monoclinic BaBiTeS₂ (P2₁/c, No. 14) | r2SCAN+rVV10 | magnetic moment per atom 0.00 μB per atom
rhombohedral Sr₂PI (R3̄m, No. 166) | HSEsol | magnetic moment per atom 0.00 μB per atom
monoclinic Sr₂MnUO₆ (P2₁/c, No. 14) | r2SCAN+U | magnetic moment per atom 0.50 μB per atom
tetragonal Tl₅Cd₂F₁₃ (I4/mmm, No. 139) | r2SCAN | magnetic moment per atom 0.00 μB per atom
LiFe6Ge4 (R-3m) | PBE | magnetic moment per atom 0.00 μB per atom
tetragonal BaBe₂As₂ (I4/mmm, No. 139) | PBE | magnetic moment per atom 0.00 μB per atom
tetragonal InSe (I4/mmm, No. 139) | r2SCAN | magnetic moment per atom 0.00 μB per atom
orthorhombic K₂HfO₃ (Immm, No. 71) | r2SCAN | magnetic moment per atom 0.00 μB per atom
Lu6O7S2 (Pm) | PBE | magnetic moment per atom 0.00 μB per atom
orthorhombic Cu₂MnO₄ (P2₁2₁2, No. 18) | r2SCAN | magnetic moment per atom 0.14 μB per atom
Ag4VO4Cl (P4/nmm) | r2SCAN | magnetic moment per atom 0.00 μB per atom
Ca4In2Te5 (R-3m) | r2SCAN | magnetic moment per atom 0.00 μB per atom